r²SCAN gives neutral S on the Se site (site 1 of 5) in Zr₂Sn₂S₃Se₅ [No. 1] (24-atom host supercell, chemical potentials taken from the elemental phases) (remark: doubtful: it includes the strain energy of another functional's geometry) a formation enthalpy of -0.21 eV.
GGA-PBEsol predicts that the neutral In vacancy in L12 Mg₃In (32-atom cell, In-rich growth conditions) has a formation enthalpy of 1.49 eV.
PBE+D3 gives a neutral Au interstitial in RbLaAu4O8 [I-4] (28-atom cell, from the pure elements) (remark: doubtful: it includes the strain energy of another functional's geometry) a formation enthalpy of 4.47 eV.
PBEsol+D3(BJ) gives the neutral H vacancy in LiBaH₃ [No. 221] (40-atom host supercell, chemical potentials taken from the elemental phases) (remark: doubtful: it includes the strain energy of another functional's geometry) a formation enthalpy of 1.39 eV.
GGA-PBE predicts that a neutral O vacancy (site 2 of 6) in MgZn2O3 [P1] (24-atom cell, from the pure elements) has a formation enthalpy of 4.08 eV.
rev-vdW-DF2 predicts that neutral interstitial H in W₂SSeTe₂ [No. 156] (24-atom host supercell, chemical potentials taken from the elemental phases) has a formation enthalpy of 0.80 eV.
revPBE+D3 gives a neutral Ga-on-Al antisite in Ga3AlN4 [P3m1] (32-atom cell, from the pure elements) (remark: doubtful: it includes the strain energy of another functional's geometry) a formation enthalpy of 1.84 eV.
GGA-PBE gives the neutral Al self-interstitial in AlGa₃Sb₄ [No. 215] (32-atom host supercell, chemical potentials taken from the elemental phases) (remark: doubtful) a formation enthalpy of 1.96 eV.
PET-OMat-S (machine-learned potential) gives a neutral Ge vacancy (site 1 of 2) in LaYGeO5 [Pc] (32-atom cell, from the pure elements) a formation enthalpy of 8.67 eV.
LDA predicts that neutral interstitial O in HfSnSSe₃ [No. 156] (24-atom host supercell, chemical potentials taken from the elemental phases) (remark: doubtful: it includes the strain energy of another functional's geometry) has a formation enthalpy of -2.09 eV.
r2SCAN+D3(BJ) predicts that the neutral Se vacancy in SbSeI [No. 62] (24-atom host supercell, chemical potentials taken from the elemental phases) has a formation enthalpy of 1.47 eV.
rev-vdW-DF2 predicts that the neutral W self-interstitial in W₂Mo₂Se₅Te₃ [No. 8] (24-atom host supercell, chemical potentials taken from the elemental phases) has a formation enthalpy of 4.57 eV.
GGA-PBE predicts that neutral interstitial O in NbW₂ [No. 139] (27-atom cell, W-rich growth conditions) (remark: doubtful) has a formation enthalpy of -0.33 eV.
PBE+D3(BJ) gives a neutral O vacancy (site 4 of 4) in SiGe3O8 [C2] (24-atom cell, from the pure elements) a formation enthalpy of 3.75 eV.
GGA-PBE gives a neutral Si vacancy (8-fold site) in Sr5Si3 [Fmmm] (32-atom cell, Si-rich) a formation enthalpy of 1.49 eV.
SevenNet-l3i5 (machine-learned potential) gives neutral Te on the Sb site (next to 6 Se) in a sheet of Sb₃GaSe₄Te₂ (20-atom host supercell, chemical potentials taken from the elemental phases) a formation enthalpy of 0.71 eV.
PET-OMat-S (machine-learned potential) predicts that a neutral N interstitial in CoPd [R-3m] (32-atom cell, Pd-rich) has a formation enthalpy of 0.83 eV.
GGA-PBEsol gives neutral Li on the Sn site (next to 13 Li and 1 Sn) in Li₇Sn₂ [No. 65] (36-atom cell, Li-rich growth conditions) a formation enthalpy of -0.24 eV.
GGA-PBEsol predicts that the neutral P vacancy (next to 2 In and 4 Y) in Y₃InP₄ [No. 221] (32-atom host supercell, chemical potentials taken from the elemental phases) has a formation enthalpy of 1.62 eV.
GGA-PBEsol gives the neutral Si vacancy in hexagonal Ta₅Si₃ [No. 193] (32-atom cell, Ta-rich growth conditions) (remark: doubtful: it includes the strain energy of another functional's geometry) a formation enthalpy of 2.42 eV.
r²SCAN gives a neutral Si-on-Ni antisite in PdNiSi [P31m] (27-atom cell, from the pure elements) (remark: doubtful: it includes the strain energy of another functional's geometry) a formation enthalpy of 2.84 eV.
vdW-DF-cx gives neutral Mo on the S site in WMoSSe₃ [No. 31] (24-atom host supercell, chemical potentials taken from the elemental phases) (remark: doubtful: it includes the strain energy of another functional's geometry) a formation enthalpy of 5.85 eV.
GGA-PBEsol gives the neutral Hg vacancy in HgSnCO [No. 160] (64-atom host supercell, chemical potentials taken from the elemental phases) (remark: doubtful: it includes the strain energy of another functional's geometry) a formation enthalpy of 3.47 eV.
GGA-PBEsol gives a neutral N vacancy (site 2 of 2) in β-Si3N4 [P63/m] (28-atom cell, N-rich) a formation enthalpy of 5.84 eV.